First-principles data

Compound, Space group, Case, Theory, Remark, Result, observed
h-BN, No. 194, Hᵢ-N_B, PBE0, the host may rearrange around N_B(-1), association energy (isolated defects minus complex) for N_B′ + Hᵢ′ → (N_B-Hᵢ)′′ 1.78 eV, -
AgCuAl2S4, I-42m, "(103) surface, ending in half a plane of Ag over S, from the bulk band edges", HSE, -, E_vac − E_CBM 3.45 eV, -
α-quartz SiO₂, -, "diffusion of interstitial Ag, q = +1", r²SCAN, this method missed its lab check, energy barrier to migration along [0 0 1] 0.07 eV, -
tetragonal HgAg₂GeS₄, No. 121, point defect Vac_S, r²SCAN with HSE06 band edges, -, "zero-phonon line energy E_ZPL for capture of a hole by the defect with charge +1 0.99 eV; Franck-Condon shift dFC for capture of a hole by a center of charge +1 0.49 eV; mean phonon energy Eph for capture of a hole by the +1 charge state 18 meV; lower bound to the Huang-Rhys S factor for hole capture at a centre in charge state +1 27.7; ΔEb (classical, nonradiative hole capture, q = +1) 0.13 eV; vertical emission energy for radiative hole capture by the +1 state 0.50 eV", -
monoclinic HfO₂, No. 14, Y_Hf-S_O, r²SCAN, the host may rearrange around S_O–Y_Hf(+5); S_O–Y_Hf(+5) may not be converged; the host may rearrange around S_O(+6); S_O(+6) may not be converged; a level of S_O–Y_Hf may be missing, association energy (isolated defects minus complex) for S_O•••••• + Y_Hf′ → (S_O-Y_Hf)••••• 1.70 eV, -
tetragonal ZnNaP, No. 129, "point defect Al_Zn, Δμ at the growth limit of lowest defect ΔHf", r²SCAN with HSE06 band edges, -, formation energy (EF = Eg/2) 0.31 eV, -
In₂Te₅(I), -, "point defect Vac_In, Wyck. 4a, frac. coords. 0.01 0.38 0.17, most defect-favoring growth limit", r²SCAN+rVV10 with HSE06 band edges, -, formation energy at the VBM for charge state -1 1.81 eV, -
tetragonal PdAg₂F₄, No. 139, "(301) slab, outermost layer AgF₂, subsurface Pd, from the bulk band edges", r²SCAN, -, ionization potential 6.28 eV, -
monoclinic C₁₆H₁₄N₄O₆, No. 14, "point defect F_O, crystallographic site 4e, x/a = 0.17, y/b = 0.14, z/c = 0.02", HSE, -, transition level (-1/+1) above Ev 1.58 eV; transition level (-1/+1) below Ec 1.04 eV, -
β-Ga₂O₃, -, Si_Ga-N_O, HSE, -, "association energy (isolated defects minus complex) for EF = Ev + Eg/2 0.09 eV; association energy (isolated defects minus complex) for n-type limit, EF = Ec 0.47 eV; association energy (isolated defects minus complex) for neutral pair from neutral constituents 2.18 eV", -
beta-CoSO₄, -, "(100) slab, outermost layer O, subsurface S and 3 O", r²SCAN+U, -, magnetization integrated within the sphere around each topmost Co atom 2.53 μ_B, -
tetragonal RuNiLaSi₂, No. 119, "(101) slab, outermost layer Ni, subsurface Si and, on the other side, outermost layer La, subsurface Ru", r²SCAN, -, surface energy γ̄ (mean of top and bottom surfaces) 1.72 J/m2; average isotropic surface stress (positive = tensile) 1.4 N/m, -
tetragonal Ag₂SrGe₂, No. 139, "(101) slab, outermost layer half a layer of Sr, subsurface Ag", r²SCAN, -, azimuthally averaged tensile surface stress 0.4 N/m, -
monoclinic Ga₆Sr₅O₁₄, No. 14, point defect Oᵢ, r²SCAN with HSE06 band edges, -, number of unpaired spins in charge state +1 1; number of unpaired spins in charge state 0 0.00; number of unpaired spins in charge state -2 0.00, -
K2Na4Be2O5, P42/mnm, "interstitial O, in the growth that favours it most", r²SCAN with HSE06 band edges, further charges may be stable, formation energy (EF = Eg/2) 1.30 eV, -
magnetite (Fe₃O₄), -, "(100) slab, outermost layer half a layer of Fe, subsurface Fe₂O₄", r²SCAN, -, E_vac − EF 4.17 eV, "Fe3O4 (magnetite, Fd-3m): work function = 5.2 eV (approximate value)"
rhombohedral NaBS₂, No. 167, "(0001) slab, outermost layer NaBS₂, subsurface NaBS₂", r²SCAN, -, azimuthally averaged tensile surface stress -0.2 N/m, -
tetragonal SnSr₂O₄, No. 138, "(110) slab, outermost layer O, subsurface Sr, from the bulk band edges", HSE, -, ionization potential 5.71 eV, -
orthorhombic Ca₄PNSe, No. 63, "(010) slab, outermost layer Ca, subsurface Ca and PSe", r²SCAN, -, surface energy σ 0.56 J/m2, -
rhombohedral MgCa₄Se₅, No. 166, "(101̄7) slab, outermost layer half a layer of Se, subsurface Ca, Se, Ca, Se and Mg, from the bulk band edges", HSE, -, E_vac − E_CBM 2.43 eV, -
monoclinic InSbS, No. 12, -, r²SCAN+rVV10, -, computed band gap 1.13 eV, -
orthorhombic BeZnTe₂, No. 31, "point defect F_Te, Wyck. 2a, frac. coords. 0 0.1 0.38, most defect-favoring growth limit", r²SCAN+rVV10 with HSE06 band edges, -, formation energy (EF = Eg/2) 2.28 eV, -
rhombohedral MnTi₄P₆O₂₄, No. 148, "(011̄2) slab, outermost layer P, subsurface 2 O", r²SCAN+U, -, surface energy σ 1.05 J/m2, -
Hg2TeSe, I-42d, -, r²SCAN+rVV10, -, computed band gap 0.00 eV, -